tetragonal SrTiO3 [I4/mcm], Ru on Ti's site, charge -1, spin 1/2, about C4h symmetry, nucleus: O with 2 Ti at 1.93 to 1.99 Å and 2 Sr at 2.67 to 2.68 Å, 4.47 Å from the atom with the most spin, mean of 4 alike; PBEsol on HSE06 geometries (remark: some of the distortion may be the host's own); isotropic ¹⁷O hyperfine coupling a -0.35 MHz; axial ¹⁷O hyperfine coupling b (A∥ = a + 2b) -0.94 MHz; quadrupole coupling eQVzz/h of ¹⁷O -0.54 MHz; net spin on the atom (in its Voronoi cell) 0.006 electrons
gas-phase dissociative electron attachment e⁻ + NbCl4(NEtMe) → NbCl3(NEtMe)⁻ + Cl; ωB97M-V//ωB97X-D3(BJ) (remark: not checked against measurements); thermochemical threshold energy at 0 K 1.17 eV
In-Ga-Zn oxide (amorphous, 2:3:1 metal atomic ratio), 12 non-hydroxyl O atoms (those within 4 Å of the defect) at interstitial H (charge -1; as a hydroxyl; nearest metals Ga at 2.3 Å, Ga at 2.3 Å, Ga at 2.7 Å, In at 2.8 Å and In at 2.9 Å); r2SCAN (remark: not checked against measurements; a learned potential made the glass; metals trap two of the electrons, and in HSE06 such forms are almost never as stable as charge +1; without the cell's charged background, about 0.2 eV higher per unit of positive charge); mean initial-state O 1s binding-energy shift (relative to the same atoms without the defect) 0.00 eV
NiAl (nickel monoaluminide) [#221], constant hydrostatic P = −2 GPa, tension ∥ [100], other σij relaxed, σ and ε referenced to the state under P alone; r2SCAN; lowest phonon frequency (over a small supercell's wavevectors without the translations, negative if imaginary, at 35% tensile strain) 1.90 THz; lowest phonon frequency (over a small supercell's wavevectors without the translations, negative if imaginary, at 37.5% tensile strain) 1.02 THz
interstitial O near the interface of SiO2 on 4H-SiC(11-20), 1.0 Å into the amorphous SiO2 from interface 2, bonded to 2 Si at charge +2, bonded to 2 Si at charge -2, Fermi level at the VBM of 4H-SiC, against O2 molecules; HSE06 (remark: one site in one model; its rebonding leaves an atom further out short of a bond; not checked against measurements); formation energy (charge -1) 2.36 eV; formation energy (charge -2) 4.18 eV
thermal ALD of TiAl on Al-terminated γ-TiAl(110) from TiCpCl3, then AlH3(N(CH3)3), doses: 10 Pa for 2 s then 100 Pa for 10 s, with 5 s purges; a mean-field microkinetic model on optB88-vdW//rev-vdW-DF2 (worse than guessing on published processes) (remark: this model missed its lab check; the model has no sink for the precursor's carbon, so any that stays limits growth; no growth of TiAl, with solid TiC favoured; that may be false, as this functional puts deposition too far uphill); net Al growth per cycle (100 °C) 0.0050 atoms/nm²
SiHI2 adsorbed on Si-terminated tetragonal MoSi2(112) precovered with 5.6 I per nm², 1.24 nm² cell; rev-vdW-DF2 (remark: the surface itself rearranges; the layer rearranges into a higher form than its reference, and a lower one may exist; the search may have missed a lower arrangement of the layer); net Bader charge on the adsorbate -0.09 e; work function change on adsorption -0.04 eV; highest harmonic wavenumber of the adsorbate 2092 cm-1
gaseous Zr(OMe)3(SMe), name: (methanethiolato)trimethoxozirconium; binary-encounter-Bethe (BEB) theory on G0W0 levels//ωB97X-D3(BJ) (remark: not checked against measurements); peak total electron-impact ionization cross section 27.0 Å²; electron energy at the peak of the ionization cross section 75 eV
alpha-gallium nitride, N-N pair (N_i–N_i), charge +1, C1 symmetry, local vibrational mode: the 7th highest of 7, in a phonon gap; r2SCAN; share of the mode's kinetic energy (on a Ga 1.88 Å from the defect's N) 0.04
GaAs(110), with one OH on each top Ga and one H on each top As, loss peak (mostly the O-H stretch of OH bonded to Ga) in the infrared difference spectrum (after less before, reacting groups only, field normal to the surface, 20 cm-1 line width) of the step O-H* + SiMe3(NMe2) → O-SiMe3* + HNMe2, 1.4 nm² cell; r2SCAN+rVV10 (remark: the product may have lower forms); harmonic wavenumber 3785 cm-1
B4C (boron carbide) [#8], Se at the C position, site 2a, first coordination shell 6 × B, average site–B distance 1.74 Å; G0W0 from r2SCAN + r2SCAN relaxation energies (remark: the host's gap may be too narrow; not converged with the cell's size; not checked against measurements); transition level above valence band (+2/0) 2.05 eV; transition level above valence band (0/-2) 3.32 eV
V_N near the interface of coherently strained Al0.5Ga0.5N on GaN(0001), 4.2 Å inside GaN from its Ga-polar (0001) interface with Al0.5Ga0.5N (interface 1), bonded to 4 Ga; HSE06 (remark: one site in one model; a metastable level; this method missed its lab check); transition level above valence band of GaN (+3/+2) 0.52 eV; transition level below conduction band of GaN (+3/+2) 2.70 eV; transition level above valence band of Al0.5Ga0.5N (+3/+2) 0.95 eV; transition level below conduction band of Al0.5Ga0.5N (+3/+2) 3.20 eV; transition level above valence band of GaN (+2/+1) 0.42 eV; transition level below conduction band of GaN (+2/+1) 2.79 eV